Calculated properties

compound  system  functional  remark  result
amorphous In-Ga-Zn oxide (In:Ga:Zn = 1:3:2)  O atom (neighbours Ga at 1.87 Å (which has 4 O), Ga at 1.87 Å (4 O), Ga at 1.88 Å (4 O)), defect-free, quenched sample 4  r²SCAN ΔSCF  not checked against measurements; a learned potential made the glass  O 1s XPS binding energy shift vs. the mean over O atoms in the defect-free film 0.76 eV
Ir(111) slab with a p(2×2) array of O adatoms in threefold fcc positions (¼ monolayer)  O atom (in C4H10AlO; bonded to C and Al, and to Ir of the surface) of reacted AlMe2(OiPr) (split into C4H10AlO (on Ir and O) and CH3 (on O)), surface concentration Γ = 0.98 nm⁻²  PBEsol ΔSCF on r²SCAN+rVV10 geometries  not checked against measurements; other products may be lower  core-level O 1s binding-energy shift (relative to O bonded to C and Al in gaseous AlMe2(OiPr), after adding the adsorbate-free surface's work function) -0.17 eV
amorphous InGaZnO4 of low density (5.24 g/cm³)  O atom (of a hydroxyl; neighbours In at 2.27 Å (which has 5 O), In at 2.31 Å (6 O), In at 2.31 Å (5 O); H at 0.997 Å; 1.0 Å from the defect) at interstitial H (charge -1; as a hydroxyl; nearest metals In at 2.6 Å, In at 2.6 Å, Ga at 2.7 Å, Ga at 2.8 Å and In at 2.8 Å)  r²SCAN ΔSCF  a learned potential made the glass; metals trap two of the electrons, and in HSE06 such forms are almost never as stable as charge +1; without the cell's charged background, about 0.2 eV higher per unit of positive charge  O 1s XPS binding energy shift vs. the mean over O atoms in the defect-free film 1.13 eV
a-InGaZnO (In:Ga:Zn = 1:2:1)  O atom (of a hydroxyl; neighbours Ga at 1.87 Å (which has 4 O), Zn at 1.98 Å (4 O); H at 0.987 Å; 0.99 Å from the defect) at interstitial H (charge +1; as a hydroxyl; nearest metals Zn at 2.4 Å, Ga at 2.4 Å, In at 2.4 Å, Ga at 2.8 Å and In at 2.8 Å)  LAK ΔSCF on r²SCAN geometries  a learned potential made the glass; without the cell's charged background, about 0.2 eV higher per unit of positive charge  O 1s XPS binding energy shift vs. the mean over O atoms in the defect-free film 1.54 eV
a-InGaZnO (In:Ga:Zn = 1:3:6)  O atom (neighbours Zn at 1.97 Å (which has 4 O), Zn at 2.00 Å (4 O), In at 2.03 Å (5 O); 2.81 Å from the defect) at an O vacancy (charge 0; the missing O was bonded to 1 In, 2 Ga and 1 Zn; nearest metals Ga at 1.6 Å, Ga at 1.7 Å, Zn at 1.8 Å, In at 2.8 Å and Ga at 3.2 Å)  LAK ΔSCF on r²SCAN geometries  not checked against measurements; a learned potential made the glass  O 1s XPS binding energy shift vs. the mean over O atoms in the defect-free film -0.71 eV
Si(001)/nitrided SiO₂/HfO₂ stack  O atom (bonded to 2 Si at 1.62 to 1.63 Å with an angle of 123°; 2.1 Å into the amorphous SiO2 from the Si/SiO2 interface at the channel's upper face) in a stack  r²SCAN ΔSCF on HSE06 geometries  atoms' shifts narrowly missed their lab check; one small model of the interface  O 1s core-level shift (CLS) from the average BE inside the amorphous SiO₂ covering the channel's upper face -0.25 eV
a-InGaZnO (In:Ga:Zn = 5:1:3)  O atom (neighbours Zn at 1.92 Å (which has 4 O), In at 2.12 Å (6 O), In at 2.17 Å (6 O); 2.61 Å from the defect) at interstitial H (charge -1; as H on metal; nearest metals Zn at 1.7 Å, In at 1.7 Å, Zn at 2.5 Å, In at 3.1 Å and In at 3.3 Å)  r²SCAN ΔSCF  not checked against measurements; a learned potential made the glass; usually not the lowest form at this charge; without the cell's charged background, about 0.2 eV higher per unit of positive charge  O 1s XPS binding energy shift vs. the mean over O atoms in the defect-free film -0.94 eV
amorphous In-Ga-Zn oxide (In:Ga:Zn = 1:1:2)  O atom (neighbours Zn at 2.03 Å (which has 3 O), In at 2.11 Å (4 O), In at 2.19 Å (6 O), In at 2.25 Å (6 O); 2.56 Å from the defect) at interstitial H (charge -1; as H on metal; nearest metals Zn at 1.7 Å, In at 2.0 Å, Zn at 2.5 Å, Ga at 3.1 Å and Zn at 3.1 Å)  LAK ΔSCF on r²SCAN geometries  not checked against measurements; a learned potential made the glass; usually not the lowest form at this charge; without the cell's charged background, about 0.2 eV higher per unit of positive charge  O 1s XPS binding energy shift vs. the mean over O atoms in the defect-free film -0.34 eV